Computed values

TiIr2Al8 [Immm, No. 71] by DFT-r2SCAN -> density of states within about 0.4 eV of the Fermi level 0.311 states/eV per atom
TaMo3 [Fm-3m, No. 225] by DFT-HSE06 -> density of states within about 0.2 eV of the Fermi level 0.406 states/eV per atom, mean Fermi velocity 8.339 10⁵ m/s
fergusonite DyNbO4 by DFT-r2SCAN -> volume 12.4 Å³/atom
Rh2Ni5Al7 [P2/m, No. 10], neutral Vac_Al defect (site 4 of 4), 28-atom cell, chemical potentials of the pure elements by MACE-MPA-0 (machine-learned potential) -> defect formation energy 2.41 eV